First-principles data

[HSE06] hexagonal KNbS₂ in P6₃/mmc: calculated E_g^dir = 1.60 eV, calculated band gap including spin-orbit coupling = 1.28 eV